* reaction AlH3(N(CH3)3)* → AlH2(N(CH3)3)* + H* on Al/Cu-terminated θ-CuAl2(101): r2SCAN+rVV10//rev-vdW-DF2 (remark: the same calculation in rev-vdW-DF2 missed its lab check; a bond is so stretched that an adsorbate may be little more than its pieces; the path may not begin at the reactant's pose; it probably has a faster way to split) intrinsic activation energy of the surface step, from the adsorbed reactant 0.15 eV
* molybdenum thermal ALD on the Mo(111) surface by alternating MoCl5 and B2H6 pulses, doses: 10 Pa for 2 s then 100 Pa for 10 s, with 5 s purges: a mean-field microkinetic model on optB88-vdW//rev-vdW-DF2 (worse than guessing on published processes) (remark: this model missed its lab check; saturation is unsure, as dense layers rebuild the surface; no growth of Mo; that may be false, as this functional puts deposition too far uphill) net growth per cycle (GPC) of Mo at 100 °C -0.014 atoms/nm²
* β-Si3N4, Ir substituting for Si, q = +1, w/o free-carrier scattering, directional avg.: PBEsol (partly with r2SCAN force constants) + T-matrix and Boltzmann transport (remark: the same calculation in r2SCAN missed its lab check on dopants that give free carriers; the defect's scattering is probably a little low; rough, as it's largely extrapolated to long waves; this method makes the pure crystal's conductivity far too high) phonon thermal conductivity at 300 K and a defect density of 1 × 10²¹ cm⁻³ 12.9 W m⁻¹ K⁻¹
* thermal ALD of ScSi on Sc/Si-terminated ScSi(010) (axes c < a < b) from Sc(Me-amd)3, then SiHCl3, then H2, doses: 10 Pa for 2 s then 100 Pa for 10 s then 100 Pa for 10 s, with 5 s purges, Me-amd: N,N'-dimethylacetamidinate: a mean-field microkinetic model on RPBE//rev-vdW-DF2 (worse than guessing on published processes) (remark: this model missed its lab check; the model has no silicide that is richer in Si; the model has no sink for the precursor's carbon, so any that stays limits growth; some by-products' volatility is assumed; saturation is unsure, as dense layers rebuild the surface; no growth of ScSi; that may be false, as this functional puts deposition too far uphill) net growth per cycle (GPC) of Sc at 100 °C 0.00 atoms/nm², net growth per cycle (GPC) of Sc at 200 °C 0.00 atoms/nm², net growth per cycle (GPC) of Sc at 300 °C 0.00 atoms/nm², net growth per cycle (GPC) of Sc at 400 °C 0.00 atoms/nm²
* hafnon (HfSiO4), Rh substituting for Si: HSE06 (remark: less sure for a partly filled d or f shell; the host's gap may be too narrow) double donor level (2+/1+) above Ev 0.52 eV, double donor level (2+/1+) below Ec 6.72 eV, donor level (1+/0) above Ev 1.71 eV, donor level (1+/0) below Ec 5.53 eV, acceptor level (0/1-) above Ev 3.26 eV, acceptor level (0/1-) below Ec 3.98 eV
* AlN, Ta substituting for Al, charge 0, spin 1, about C3v symmetry, nucleus: Al with 4 N at 1.87 to 1.91 Å, 3.31 Å from the atom with the most spin, mean of 3 alike: PBEsol on HSE06 geometries (remark: the isotropic part lacks core polarization) isotropic component of the aluminum-27 hyperfine interaction 8.86 MHz, b(²⁷Al) = (A∥ − A_iso)/2 0.60 MHz
* substitutional P on a Si site at the C54 TiSi2(001)/bcc Ta(110) coincidence interface, substituting for Si 1.1 Å from the interface plane, one solute atom per 1.18 nm², matched at 6:15 surface cells, rotated by 10.7°, Ta strained by 1.6% and 0.2%, with a the shortest axis and c the longest: r²SCAN (remark: not checked against measurements; an idealized interface, with no sites tried inside the Ta) impurity segregation energy with respect to a substitutional lattice site in bulk TiSi2 (negative if bound) -0.18 eV
* BN (space group F-43m), interstitial Au: r²SCAN (remark: the guest may have taken a host atom's site; this charge state isn't settled) shortest Au–N bond length, q = +3 1.93 Å
* C substituting for Si at the coincidence interface of Si-terminated CoSi2(111) with N-terminated wurtzite AlN(000-1), substituting for Si 3.0 Å from the interface plane, one solute atom per 1.10 nm², matched at 9:13 surface cells, rotated by 13.9°, AlN strained by 0.7% and 0.7%: r²SCAN (remark: not checked against measurements; an idealized interface, with no sites tried inside the AlN; may depend strongly on the coverage) impurity segregation energy with respect to a substitutional lattice site in bulk CoSi2 (negative if bound) -0.84 eV
* breakdown of RuCl2(CO)3* into RuCl2(CO)2* and CO* on an Ru(0001) surface carrying a preadsorbed Si layer of 11.8 atoms per nm², slab area 1.02 × 10⁻¹⁴ cm² per cell: rev-vdW-DF2 (remark: this method missed its lab check on clean surfaces' barriers; the surface itself rearranges; an adsorbed state may be short-lived; it may split as it lands; the layer has a lower arrangement that the search missed; the barrier may be too high, as the path starts above the reactants' lowest state; the layer rearranges into a lower form than its reference) intrinsic activation energy of the surface step, from the adsorbed reactant 1.08 eV
* Al(N(CH3)2)2(acac) adsorbed on Al-terminated NiAl(100), acac: acetylacetonate: r2SCAN+rVV10//rev-vdW-DF2 (remark: the same calculation in rev-vdW-DF2 missed its lab check) adsorption energy, with more negative values meaning stronger binding -4.47 eV, reaction energy of formation from solid aluminum and the gases CH4, H2O, NH3 and H2 3.42 eV
* fluorinated α-Al2O3 (0001) surface with an F coverage of 10.2 nm⁻², ligand transfer F* + SiHCl(CH3)2 → Cl* + SiHF(CH3)2, which hands Cl to a top Al atom (originally bonded to 2 O and 2 F), periodic surface cell, 1.37 nm² in area: r2SCAN+rVV10 (remark: this method missed its lab check on barriers; a more strongly bound state lies off this path; the starting site has a lower form) overall barrier height with desorption, max(Ej − Ei) for state j after state i 0.65 eV
* bond scission in adsorbed CHC yielding C2* + H* on the Si/Ti-terminated (131) plane of the C54 polymorph of TiSi2 (Miller indices for a < b < c): rev-vdW-DF2 r(C···H) of the scissile bond in the transition structure 1.62 Å, absolute value of the transition-state imaginary frequency, frozen slab 1042 cm-1, net atomic Bader charges summed over the adsorbate in the transition state -2.36 e, ZPE correction to the forward barrier -0.13 eV
* HI + O → OH + I, all adsorbed, on Si-terminated HfSi(210) (axes b < c < a): RPBE//rev-vdW-DF2 (remark: not checked against measurements) ΔrE for separately adsorbed species -0.85 eV
* SiBr2 adsorbed on the Si-terminated NbSi2(10-12) surface precovered with 15.6 Si atoms/nm², slab area 1.53 × 10⁻¹⁴ cm² per cell: r2SCAN+rVV10//rev-vdW-DF2 (remark: the same calculation in rev-vdW-DF2 missed its lab check on clean surfaces; the surface itself rearranges; an adsorbed state may be short-lived; the layer has a lower arrangement that the search missed; the layer is metastable) adsorption energy, with more negative values meaning stronger binding -2.95 eV
* beta-Ga2O3, complex formed by Mg substituting for Ga and Mg substituting for Ga, charge +1, spin 3/2, on the Ga site with 6 O at a mean 2.00 Å and the Ga site with 6 O at a mean 2.00 Å, about C1 symmetry, nucleus: Mg with 6 O at 1.97 to 2.15 Å, part of the defect, 2.15 Å from the atom with the most spin: PBEsol on HSE06 geometries ²⁵Mg nuclear quadrupole coupling constant -7.21 MHz, site spin magnetisation (Voronoi-cell integration) -0.006 electrons
* amorphous oxide with a metal composition of In:Ga:Zn = 2:1:1, O atom (of a hydroxyl; neighbours Zn at 2.06 Å (which has 4 O), In at 2.23 Å (5 O), In at 2.42 Å (6 O); H at 0.978 Å; 0.98 Å from the defect) at interstitial H (charge +1; as a hydroxyl; nearest metals Zn at 2.5 Å, In at 2.7 Å, In at 2.8 Å, In at 3.2 Å and In at 3.2 Å): r2SCAN with a full core hole (remark: such values missed their lab check; a learned potential made the glass) shift in the O K-edge absorption threshold with respect to the same atom without the defect 1.90 eV, shift in the center of gravity of the O K-edge absorption relative to the same atom without the defect 0.98 eV
* bare monoclinic HfO2(-111), I atom (bonded to Hf, and to 2 Hf of the surface) of intact adsorbed HfI4, coverage 0.76 per nm²: HSE06 ΔSCF on r2SCAN+rVV10 geometries (remark: its lab check passed, but had no case like this) I 3d5/2 BE (vs. E_vac of the adsorbate-free surface, one-point calibration to experiment) 624.70 eV
* 4H-SiC, complex formed by Al substituting for Si and As substituting for Si, minimum-energy configuration at every charge state: DD-r2SCAN (remark: not checked against measurements) lowest principal value of the force dipole tensor at defect charge q = 0 (positive when it dilates the crystal) 7.7 eV, intermediate eigenvalue of the elastic dipole tensor in charge state 0 (positive for lattice expansion) 7.9 eV, largest principal value of the elastic dipole tensor in charge state 0 (positive for lattice expansion) 8.0 eV
* Pt(CH3)2(CO)2(g) + 2 N2O(g) → Pt(s) + 4 CO(g) + 3 H2(g) + 2 N2(g): r2SCAN+rVV10//rev-vdW-DF2 (remark: this method missed its lab check, putting depositions too far uphill) E_elec(products) − E_elec(reactants) -0.51 eV, ΔrG at 200 °C, pi = 1 bar for every gas -5.10 eV, ΔrG at 300 °C, pi = 1 bar for every gas -5.88 eV, ΔrG at 400 °C, pi = 1 bar for every gas -6.67 eV
* clean In2O3(111) (bixbyite, space group Ia-3), I atom (in H2ISi; bonded to Si) of reacted SiH2I2 (split into H2ISi (on O) and I (on In)), surface coverage 0.56 nm⁻²: PBEsol ΔSCF on r2SCAN+rVV10 geometries (remark: its lab check passed, but had no case like this; other products may be lower) I 3d5/2 BE (vs. E_vac of the adsorbate-free surface, one-point calibration to experiment) 626.11 eV
* Zr adatom on Nb(110): transition-state theory on r2SCAN+rVV10 (remark: this method missed its lab check on barriers) hopping rate per path in the easiest direction at 25 °C 3.6e+09 s⁻¹, hopping rate per path in the easiest direction at 100 °C 1.2e+10 s⁻¹, hopping rate per path in the easiest direction at 250 °C 4.8e+10 s⁻¹
* α-quartz SiO2 (space group P3_221), complex formed by F substituting for O and Hf substituting for Si, charge 0, spin 1/2, about C1 symmetry, nucleus: O with 1 Si at 1.60 Å and 1 Hf at 1.92 Å, 3.55 Å from the atom with the most spin: r2SCAN on HSE06 geometries (remark: this charge is never the stable one) ¹⁷O CQ -2.90 MHz, site spin magnetisation (Voronoi-cell integration) 0.026 electrons
* acidic Si–O hydrolysis (cluster: Si(CH3)(OH)2-OSiH3, model for: low-k SiCOH, etchant: aq. H3O⁺), 1 extra explicit H2O, etchant concentration 1 mol/L, stepwise via adduct: DLPNO-CCSD(T)/CBS//B3LYP-D4 plus ωB97M-V/SMD solvation (remark: this method missed its lab check; the change with temperature is unreliable; with so few waters the barrier may be far off) base-10 logarithm of the per-bond Eyring rate in s⁻¹ at 80 °C and an etchant concentration of 1 mol L⁻¹ -0.4, base-10 logarithm of the per-bond Eyring rate in s⁻¹ at 160 °C and an etchant concentration of 1 mol L⁻¹ 0.7
* hexagonal La2O3 (space group P-3m1), N on O's site next to Si on La's site, charge -1, spin 1/2, on the O site with 4 La at a mean 2.39 Å, about C1 symmetry, nucleus: La with 7 O at 2.32 to 2.79 Å, 3.86 Å from the atom with the most spin: PBEsol on HSE06 geometries (remark: this charge is never the stable one; the cell is far too small for this state; the isotropic part lacks core polarization) isotropic part of the ¹³⁹La hyperfine tensor 23.6 MHz, anisotropic HF constant b of ¹³⁹La (defined by A∥ = a + 2b) -0.37 MHz
* Co/Cu(110) (single adatom, 3% biaxial compression): transition-state theory on r2SCAN+rVV10 (remark: not checked against measurements; the prefactor is assumed, and may be tenfold off) hopping rate per path in the easiest direction at 25 °C 8.6e+08 s⁻¹, hopping rate per path in the easiest direction at 100 °C 4.9e+09 s⁻¹, hopping rate per path in the easiest direction at 250 °C 3.5e+10 s⁻¹, hopping rate per path in the easiest direction at 400 °C 1.1e+11 s⁻¹
* gas-phase silylation Ir(EtCp)(CO)2 + SiH4 → Ir(SiH3)(CO)2 + EtCpH, EtCpH: 1-ethylcyclopentadiene: ωB97X-D3(BJ) reaction entropy change ΔS at 298 K and a pressure of 1 bar 53.6 J/(mol K), ZPE correction to ΔH_rxn 5.1 kJ mol⁻¹
* gaseous OsF6, name: osmium hexafluoride: binary-encounter-Bethe (BEB) theory on G0W0 levels//ωB97X-D3(BJ) (remark: not checked against measurements) maximum total EI cross section 11.4 Å², electron energy at the ionization cross section maximum 117 eV
* amorphous Ga-Zn-O with Ga:Zn = 1:2, Zn atom (bonded to 5 O at 1.95 to 2.32 Å), quenched, defect-free, sample ID 6: r2SCAN with semicore states (remark: such values missed their lab check; a learned potential made the glass) C_Q (e²qQ/h) of ⁶⁷Zn -22.3 MHz
* CoAl (space group Pm-3m), under a constant hydrostatic tension of 2 GPa, in shear on (110) along [001], other stresses relaxed, stress and strain counted from the hydrostatic state: r²SCAN (remark: run without spin, though a magnetic state lies lower at the highest stress) lowest vibrational frequency of a small supercell strained 24.5% in shear (rigid translations removed, imaginary shown as negative) 1.37 THz
* anatase (TiO2), N substituting for O, N↑ − N↓ equivalent to 0 μB at q = +1 and 1 μB at q = 0, higher-lying local minimum at q = +1: HSE06 (remark: one charge is never the lowest (negative U); a lower electronic state was found; the host also self-traps holes; such energies were too low in their lab check) vertical photoionization energy for hole emission from charge state +1 1.63 eV
* Mg3CdTe4 (space group P-43m), interstitial C, ordered alloy: r2SCAN+rVV10 with HSE06 band edges (remark: a lower state may be missing; a charge may not be stable) highest stable charge state 3 e, lower end of the stable charge-state range -2 e